Simulation summary

Crystal, Case, Functional, Remark, ¹⁷O quadrupole coupling constant (C_Q) [MHz]
amorphous InGaZnO4 of low density (4.75 g/cm³), "O atom (bonded to 1 Ga and 3 Zn at 1.86 to 2.05 Å), defect-free, quenched sample 5", r2SCAN with semicore states, such values missed their lab check; a learned potential made the glass, -2.79